Computed values

At the r2SCAN meta-GGA level, SnSiO$_{4}$(010) (space group #65) (slab thickness = 9.7 Å) shows an E$_{vac}$ − E$_{VBM}$ of 7.3 eV. According to HSE06@PBE, zinc-blende cadmium selenide(110) (slab thickness = 11.0 Å) has an E$_{vac}$ − E$_{VBM}$ of 6.2 eV. In experiments on CdSe (phase not stated), the ionisation energy is 6.62 eV (single crystal, (110) face, 1x1 surface).